DFT results

| Crystal | Symmetry | System | Method | Result |
|---|---|---|---|---|
| tetragonal ZrNbC₂ | P4/mmm | - | LDA+SOC | computed band gap 0.0 eV |
| rhombohedral InGa₆P₄As₃ | R3m | - | HLE17 | hole mass (harmonic mean over directions) 0.218 m_e |
| cubic TaIrCuIn | F-43m | - | r2SCAN | electron effective mass 1.15 electron masses |
| cubic LiZrRhGe | F-43m | - | r2SCAN | elastic constant C44 96.93 GPa; Poisson's ratio (Hill average) 0.297; longitudinal speed of sound in a polycrystal 5.621 km/s; transverse speed of sound in a polycrystal 3.020 km/s; elastic Debye temperature 406.0 K |
| hexagonal WMo₃Se₈ | P-6m2 | (0001) in-plane biaxial strain of -3%, no out-of-plane cell relaxation | rev-vdW-DF2 | electron effective mass 0.44 electron masses |
| monoclinic Ca₄SnGeSe₆ | C2/m | - | revTPSS | hole mass (harmonic mean over directions) 0.374 m_e |
| trigonal Co₂O | P-31m | - | PBEsol | formation energy -0.2 eV per atom |
| tetragonal CuAuInAlTe₄ | I-4 | - | r2SCAN | volume 30 Å³ per atom |